[HSE06 ΔSCF on r²SCAN+rVV10 geometries] wurtzite (B4) ZnO with a bare (10-10) surface, surface Zn atom (bonded to 3 O, and to Cl of the adsorbate; 0.2 Å below the adsorbate-free surface's top heavy atom; one of 2 alike) beside reacted BCl3 (split into BCl2 (on O and Zn) and Cl (on Zn)), adsorption density 0.75 nm⁻² (remark: its lab check passed, but had no case like this; its calibration, in a metal, may not carry over; other products may be lower): Zn 2p3/2 core ionization energy (relative to the vacuum level of the surface with no adsorbate, calibrated using one experimental peak) = 1026.87 eV
[HSE06 ΔSCF on r²SCAN geometries] 4H-silicon carbide, (O_C + Sc_Si) complex, 4H polytype, charge -1, on the C site with 4 Si at 1.88 to 1.90 Å and the Si site with 4 C at 1.88 to 1.89 Å, atom: O with 2 Si at 1.67 to 1.68 Å and 1 Sc at 2.11 Å, part of the defect (remark: such values missed their lab check): O 1s core-level binding energy shift relative to substitutional O on the C site in charge state +2 = -2.84 eV